MgCu$_{2}$In$_{2}$S$_{5}$ [Cm, no. 8] | PET-MAD-S 1.6 (machine-learned potential) | lowest optical phonon at the zone centre (negative if imaginary) 44.69 cm⁻¹
MgZr$_{4}$Se$_{8}$ [C2/m, no. 12], I$_{\mathrm{Se}}$ center (site 1 of 3), 1-in-16 replacement | PET-OMAD-S (machine-learned potential) | substitution energy 0.71 eV